formula  space group  system  theory  remark  result
alpha-quartz silica  -  Si vacancy, M_tot = 0 μ_B at q = -2, M_tot = 1 μ_B at q = -3  HSE06  a lower electronic state was found; an unsure charge correction; one vibration describes it poorly; such barriers missed their lab check, and real ones can be far lower  classical barrier for electron capture at charge state -2 (configuration-coordinate diagram) 0.25 eV
rutile titanium dioxide  P42/mnm  Ag incorporated on the Ti sublattice, total spin moment of 1 μB in the 0 charge state and 0 μB in the -1 charge state, with a metastable structure in the 0 charge state  HISS  the spin is unsure; depends on the cell's size; from an extrapolated curve; such barriers missed their lab check, and real ones can be far lower  classical barrier for electron capture at charge state 0 (configuration-coordinate diagram) 1.24 eV
beta-silicon nitride  -  O in an interstitial position, M_tot = 1 μ_B at q = -1, M_tot = 0 μ_B at q = -2  r2SCAN  one charge is never the lowest (negative U); the carrier changes its orbital on the way; one vibration describes it poorly; such barriers missed their lab check, and real ones can be far lower  classical barrier for electron capture at charge state -1 (configuration-coordinate diagram) 0.67 eV
alpha-alumina  -  Pd incorporated on the Al sublattice, M_tot = 0 μ_B at q = +1, M_tot = 1 μ_B at q = 0  r2SCAN  such barriers missed their lab check, and real ones can be far lower  classical hole-capture energy barrier from the crossing of the configuration-coordinate curves, initial charge 0 0.36 eV; Marcus barrier for hole capture in charge state 0 0.25 eV
cubic indium phosphide  F-43m  P vacancy, M_tot = 1 μ_B at q = 0, M_tot = 0 μ_B at q = -1  DD-r2SCAN  one charge is never the lowest (negative U); from an extrapolated curve; such barriers missed their lab check, and real ones can be far lower  classical hole-capture energy barrier from the crossing of the configuration-coordinate curves, initial charge -1 0.44 eV
monoclinic hafnium oxide  -  Mo in an interstitial position, M_tot = 1 μ_B at q = +5, M_tot = 2 μ_B at q = +4  DD-r2SCAN  the spin is unsure; an unsure charge correction; the host also self-traps holes; such barriers missed their lab check, and real ones can be far lower  classical hole-capture energy barrier from the crossing of the configuration-coordinate curves, initial charge +4 0.11 eV; Marcus barrier for hole capture in charge state +4 0.09 eV
wurtzite gallium nitride  -  O in an interstitial position, M_tot = 1 μ_B at q = +1, M_tot = 0 μ_B at q = 0  DD-r2SCAN  the same atoms are lower as another defect; from an extrapolated curve; such barriers missed their lab check, and real ones can be far lower  classical hole-capture energy barrier from the crossing of the configuration-coordinate curves, initial charge 0 0.00 eV
IGZO  P2/m  complex of Al incorporated on the Ga sublattice and an O vacancy, ordered cation arrangement, O site bonded to 1 Ga and 3 In at 2.15 Å on average, net magnetization 0 μB (q = +2), 1 μB (q = +1)  r2SCAN  one charge is never the lowest (negative U); the pair isn't bound at some charges; one charge would lose its carrier to a band; such barriers missed their lab check, and real ones can be far lower  classical hole-capture energy barrier from the crossing of the configuration-coordinate curves, initial charge +1 0.26 eV
monoclinic zirconia  P21/c  Ru incorporated on the Zr sublattice, M_tot = 0 μ_B at q = -2, M_tot = 1 μ_B at q = -3  HISS  a lower electronic state was found; one charge is never the lowest (negative U); one vibration describes it poorly; such barriers missed their lab check, and real ones can be far lower  classical barrier for electron capture at charge state -2 (configuration-coordinate diagram) 1.05 eV
zinc-blende Si0.5Ge0.5  -  Si vacancy, atomically ordered alloy, net magnetization 2 μB/cell (q = 0), 3 μB/cell (q = -1), metastable structure at q = 0  HISS  the spin is unsure; such barriers missed their lab check, and real ones can be far lower  classical barrier for electron capture at charge state 0 (configuration-coordinate diagram) 1.27 eV; electron capture barrier from Marcus theory (initial charge state 0) 0.96 eV; Marcus barrier for hole capture in charge state -1 0.33 eV
4H-silicon carbide  -  complex of F incorporated on the C sublattice and a Si vacancy, hexagonal C site plus cubic (k) Si site, M(q = 0) = 1 μ_B, M(q = -1) = 0 μ_B  HISS  from an extrapolated curve; such barriers missed their lab check, and real ones can be far lower  classical hole-capture energy barrier from the crossing of the configuration-coordinate curves, initial charge -1 2.46 eV
β-gallium oxide  -  Ag incorporated on the Ga sublattice, Ga site, CN = 6 (O), d_avg = 2.00 Å, M = 0 μB (q = +2), 1 μB (q = +1)  r2SCAN  one charge would lose its carrier to a band; the host also self-traps holes; such barriers missed their lab check, and real ones can be far lower  classical hole-capture energy barrier from the crossing of the configuration-coordinate curves, initial charge +1 0.25 eV
diamond cubic Si  Fd-3m  Sc on Si's site, net spin 0 μB at charge +1 and 1 μB at charge 0, in a metastable form at charge +1  HISS  such barriers missed their lab check, and real ones can be far lower  classical hole-capture energy barrier from the crossing of the configuration-coordinate curves, initial charge 0 0.05 eV
cubic gallium arsenide  -  Pt incorporated on the Ga sublattice, M_tot = 2 μ_B at q = +1, M_tot = 3 μ_B at q = 0  r2SCAN  the spin is unsure; from an extrapolated curve; such barriers missed their lab check, and real ones can be far lower  classical hole-capture energy barrier from the crossing of the configuration-coordinate curves, initial charge 0 0.03 eV
ordered Hf0.5Zr0.5O2  Pc  Co incorporated on the Hf sublattice, M_tot = 3 μ_B at q = -2, M_tot = 2 μ_B at q = -3  HSE06  such barriers missed their lab check, and real ones can be far lower  classical barrier for electron capture at charge state -2 (configuration-coordinate diagram) 0.23 eV
wurtzite aluminum nitride  P63mc  complex of Be incorporated on the Al sublattice and an Al vacancy, M_tot = 0 μ_B at q = 0, M_tot = 1 μ_B at q = -1  r2SCAN  the spin is unsure; may be a broken-symmetry spin state; such barriers missed their lab check, and real ones can be far lower  classical hole-capture energy barrier from the crossing of the configuration-coordinate curves, initial charge -1 0.11 eV; Marcus barrier for hole capture in charge state -1 0.11 eV
germanium-I  -  complex of Sn at a substitutional site and H in an interstitial position, M_tot = 1 μ_B at q = 0, M_tot = 0 μ_B at q = -1  HISS  one charge is never the lowest (negative U); such barriers missed their lab check, and real ones can be far lower  classical barrier for electron capture at charge state 0 (configuration-coordinate diagram) 0.55 eV; electron capture barrier from Marcus theory (initial charge state 0) 0.57 eV; Marcus barrier for hole capture in charge state -1 0.14 eV
bixbyite indium oxide  Ia-3  Sc incorporated on the In sublattice, In site, CN = 6 (O), d_avg = 2.19 Å, M = 1 μB (q = +1), 0 μB (q = 0)  HSE06  the host also self-traps holes; from an extrapolated curve; such barriers missed their lab check, and real ones can be far lower  classical hole-capture energy barrier from the crossing of the configuration-coordinate curves, initial charge 0 0.13 eV; Marcus barrier for hole capture in charge state 0 0.16 eV